{"compound": "RuCoNi2Si8", "space_group": "P4/mmm, No. 123", "method": "r2SCAN+SOC", "cell volume per atom [Å3/atom]": 13.3}
{"compound": "LuSc3Zn2In2", "space_group": "I4mm, No. 107", "method": "HSE12s", "cell volume per atom [Å3/atom]": 21.4}
{"compound": "Co2NiCu3Zn3Al3", "space_group": "Cmm2, No. 35", "method": "r2SCAN+rVV10", "cell volume per atom [Å3/atom]": 12.0}
{"compound": "GaAl3As3Sb", "space_group": "P3m1, No. 156", "system": "(0001) biaxial strain, ε = +1.2%", "method": "DFT (PBEsol)", "cell volume per atom [Å3/atom]": 24.8}